Calculated properties

According to r2SCAN+rVV10 with HSE06 band edges, P-3m1 Ag2F(10-10) on I4/mmm Tb2O2Te(103) (remark: this method failed a lab check: a barrier's change between two metals on one substrate; 4f levels left out) has an Ec − EF at the interface of 1.66 eV and an EF − Ev at the interface of 0.0998 eV.

According to r2SCAN with HSE06 band edges, NiAl on GaSb(001) (remark: this method failed a lab check: a barrier's change between two contacts on one III–V crystal; this method failed a lab check: a barrier's change between two nitrides or other such compounds on Si or Ge) has an Ec − EF at the interface of 0.392 eV and an EF − Ev at the interface of 0.145 eV.

At the r2SCAN+rVV10 with HSE06 band edges level, hexagonal Hf(10-10)/trigonal La2O2S(01-11) (remark: this method failed a lab check: a barrier's change between two metals on one substrate) shows an Ec − EF at the interface of 0.397 eV and an EF − Ev at the interface of 3.69 eV.

At the r2SCAN+rVV10 with HSE06 band edges level, rhombohedral Sb(0001)/grossite CaAl4O7(110), coincidence cell 2 (remark: this method failed a lab check: a barrier's change between two metals on one substrate) shows an Ec − EF at the interface of 2.37 eV and an EF − Ev at the interface of 3.51 eV.